First-principles data

bare AlN(10-10), C atom (in C9H24HfN3; bonded to 3 H and N; C-N 1.47 Å) of reacted Hf(NEtMe)4 (split into C9H24HfN3 (on Al and N) and C3H8N (on Al)), coverage 0.59 per nm² / PBEsol ΔSCF on r2SCAN+rVV10 geometries (remark: not checked against measurements; other products may be lower) / C 1s core-level shift (CLS) vs. C bonded to 3 H and N in gas-phase TEMAH, averaged over 4 such atoms: -0.54 eV